First-principles data

HfSi2Ta2Zr (Cm, no. 8) by vdW-DF-cx → density of states within about 0.2 eV of the Fermi level 0.542 states/eV per atom
Ru3Ga (Fm-3m) by DFT-PBEsol → density of states within about 0.2 eV of the Fermi level 0.898 states/eV per atom, mean Fermi velocity 2.315 10⁵ m/s, spin polarisation near the Fermi level -12.88 %, largest spin moment on one atom 0.923 μB